First-principles data

As1 Ga1 In2 Sb2 (Imm2, orthorhombic) / r²SCAN (remark: doubtful: it includes the strain energy of another functional's geometry) / energy of formation: -0.25 eV per atom